First-principles data

hexagonal Hf₃AlN₂ (space group P6₃/mmc, hexagonal), neutral aluminum-on-hafnium antisite (Al_Hf) (6-fold site), supercell of 48 atoms | r²SCAN+D3(BJ)-ATM | near-Fermi-level density of states (DOS, window half-width ≈ 0.4 eV): 0.346 states/eV per atom
monoclinic HfMoPt₄Si₆ (space group Pm, monoclinic), neutral missing platinum atom (v_Pt) (site 1 of 4), supercell of 24 atoms | DFT (LDA) | near-Fermi-level density of states (DOS, window half-width ≈ 0.4 eV): 0.312 states/eV per atom
rhombohedral Co₂Pt₂Ni₃ (space group R3m, rhombohedral), copper substituting for nickel (Cu_Ni) (site 2 of 3), with 16.7% copper | DFT-r2SCAN | near-Fermi-level density of states (DOS, window half-width ≈ 0.4 eV): 0.961 states/eV per atom | spin polarisation near the Fermi level: -68.41 % | maximum spin magnetic moment on a single atom: 2.020 μ_B
cubic Ni₇Sn (space group Fm3̄m, cubic), neutral missing nickel atom (v_Ni) (next to 12 Ni), supercell of 32 atoms | DFT-r2SCAN | near-Fermi-level density of states (DOS, window half-width ≈ 0.4 eV): 0.963 states/eV per atom | spin polarisation near the Fermi level: -65.08 % | cell spin magnetic moment: 14.48 μ_B | maximum spin magnetic moment on a single atom: 0.963 μ_B
monoclinic Ca₂HfZrSb₄ (space group P2/m, monoclinic), neutral missing calcium atom (v_Ca) (site 1 of 2), supercell of 32 atoms | HISS | near-Fermi-level density of states (DOS, window half-width ≈ 0.4 eV): 0.176 states/eV per atom
Ba2Pt3PdGa4 (space group C222), Ge substituting for Ga (site 3 of 3), 1 in 12 | DFT-HSE06 | near-Fermi-level density of states (DOS, window half-width ≈ 0.4 eV): 0.425 states/eV per atom
orthorhombic Cu₉Al₂In (space group Immm, orthorhombic) | HSEsol | near-Fermi-level density of states (DOS, window half-width ≈ 0.4 eV): 0.207 states/eV per atom
cubic MoAl₁₂ (space group Im3̄, cubic) | vdW-DF2 (remark: doubtful) | near-Fermi-level density of states (DOS, window half-width ≈ 0.4 eV): 0.325 states/eV per atom
cubic chromium (space group Pm3̄n, cubic), substitutional palladium dopant (Pd_Cr) (12-fold site), substitution level 1/32 | DFT-r2SCAN | near-Fermi-level density of states (DOS, window half-width ≈ 0.4 eV): 0.796 states/eV per atom
orthorhombic Co₂NiPd (space group Pmm2, orthorhombic) | DFT-PBEsol | near-Fermi-level density of states (DOS, window half-width ≈ 0.4 eV): 1.111 states/eV per atom | spin polarisation near the Fermi level: -70.26 % | maximum spin magnetic moment on a single atom: 1.767 μ_B | orbital contribution to the magnetic moment of the most magnetic element: 0.074 μ_B | formation energy referenced to the P6̄m2 phases of CoNi and CoPd: 17.57 meV atom⁻¹
monoclinic La₂Zn₂Al₃ (space group P2₁/m, monoclinic) | DFT-r2SCAN | near-Fermi-level density of states (DOS, window half-width ≈ 0.4 eV): 0.504 states/eV per atom
cubic BaFeO3 (space group Pm-3m) | r²SCAN+rVV10 | near-Fermi-level density of states (DOS, window half-width ≈ 0.4 eV): 0.169 states/eV per atom | spin polarisation near the Fermi level: 38.60 % | maximum spin magnetic moment on a single atom: 3.404 μ_B
orthorhombic TaV₃Pt₄ (space group Fmm2, orthorhombic) | DFT-r2SCAN | near-Fermi-level density of states (DOS, window half-width ≈ 0.4 eV): 0.891 states/eV per atom | formation energy referenced to the Pmma phases of VPt and TaPt: 0.454 meV atom⁻¹
ScRu2Ge2 (space group I4/mmm), Ga substituting for Ge, 25% Ga | r²SCAN+rVV10 | near-Fermi-level density of states (DOS, window half-width ≈ 0.4 eV): 0.529 states/eV per atom
Zn2Pt16Si9 (space group P1), far pair | DFT-PBEsol | near-Fermi-level density of states (DOS, window half-width ≈ 0.4 eV): 0.253 states/eV per atom
AgAl5 (space group P4/mmm) | r²SCAN-L | near-Fermi-level density of states (DOS, window half-width ≈ 0.4 eV): 0.366 states/eV per atom